r²SCAN+rVV10 gives the reaction O-SiPh(OMe)2* + H2O → O-Si(OH)(OMe)2* + C6H6 (co-reactant's ligand exchange; following O-H* + SiPh(OMe)3 → O-SiPh(OMe)2* + MeOH; the grafted Si is bonded to one O of the surface) on α-cristobalite SiO2(101) surface with a single-silanol density of 4.9 nm⁻² (1.63 nm² surface cell) a TS distance between the H and C atoms that become bonded of 1.29 Å, a TS distance between the Si and O atoms that become bonded of 1.85 Å, a TS bond length of the O–H bond that is cleaved of 1.32 Å, a TS bond length of the Si–C bond that is cleaved of 2.08 Å and a νi(TS), lower bound of 914 cm^-1.
r²SCAN+rVV10 predicts that the reaction N-InMe2* + NH3 → N-InMe(NH2)* + CH4 (co-reactant's ligand exchange; following N-H* + InMe3 → N-InMe2* + CH4; the grafted In is bonded to one N and two NH2 of the surface) on β-Si3N4(0001) with 6.0 NH2 and 6.0 NH per nm² (1.50 nm² cell) has a TS distance between the H and C atoms that become bonded of 1.57 Å, a TS distance between the In and N atoms that become bonded of 2.34 Å, a TS bond length of the N–H bond that is cleaved of 1.18 Å, a TS bond length of the In–C bond that is cleaved of 2.92 Å and a νi(TS), lower bound of 780 cm^-1.
r²SCAN+rVV10 predicts that the reaction O-H* + GaMe3 → O-GaMe2* + CH4 (first ligand exchange) on hydroxylated β-Ga2O3(010) with 5.8 terminal and 5.8 bridging OH/nm² (1.37 nm² surface cell) has a TS distance between the H and C atoms that become bonded of 1.40 Å, a TS distance between the Ga and O atoms that become bonded of 3.27 Å, a TS bond length of the O–H bond that is cleaved of 1.26 Å, a TS bond length of the Ga–C bond that is cleaved of 2.23 Å and a νi(TS), lower bound of 1112 cm^-1.